crystal & system & theory & remark & activation energy for permeation, from the gas phase to the top of the easiest path through the glass [eV] & E$_{a}$ for diffusion (highest transition state on the easiest route through the glass vs. the most stable site) [eV] \\
\hline
vitreous GeSe$_{2}$ & one Ne atom, bottleneck geometry for a single cell: centre to nearest atom of the empty glass 2.06 Å, shortest guest–glass separation Ne···Se 2.75 Å & r2SCAN on r2SCAN+rVV10 geometries & not checked against measurements; a learned potential made the glass; the top is approximate, as no saddle converged & 0.58 & 0.62 \\